Computed values

Formula & Space group & Method & Largest local moment [μ_B] & Magnetic polarization J [T] & Magnitude of the spin polarization at the Fermi level [%] & Magnetic energy difference ΔE = E_other − EFM (lowest-energy other order) [meV per magnetic atom] \\
\hline
Co₂CuGe₂ & Pmma & r2SCAN meta-GGA & 0.76 & 0.16 & 0.00 & 8 \\